Compound; Case; Theory; Remark; Elastic constant C44 [GPa]; Elastic constant C55 [GPa]; Elastic constant C66 [GPa]
polar orthorhombic (Pca21) Hf0.25Zr0.75O2; stress-free, one quasi-random Zr24Hf8O64 cell, single domain, axis 1 the long one and 3 along the polarization as counted from fluorite; PBEsol; not checked against measurements; 84; 87; 125
polar o-phase (Pca21) Hf0.5Zr0.5O2 containing uncompensated O vacancies at a site concentration of 1.56%; (111) film, 0% biaxial strain, Hf16Zr16O63 SQS cell, single domain, axis 1 = long axis, axis 3 ∥ P (fluorite reference); PBEsol; not checked against measurements; 86; 89; 127
Pca2₁ Hf0.5Zr0.5O2 with Al on 6.25% and W on 3.12% of the cation sites; stress-free, one Zr15Hf14Al2WO64 SQS, monodomain, 1 = long axis, 3 = polarization direction with fluorite as the nonpolar reference; HSE06; not checked against measurements; 81; 45; 97
polar orthorhombic (Pca21) HfO2 with Mg on 3.12% of the cation sites and compensating vacancies on 1.56% of the O sites; (001) film, -3% biaxial strain, Hf31MgO63 SQS cell, single domain, axis 1 = long axis, axis 3 ∥ P (fluorite reference); r2SCAN; not checked against measurements; 95; 103; 151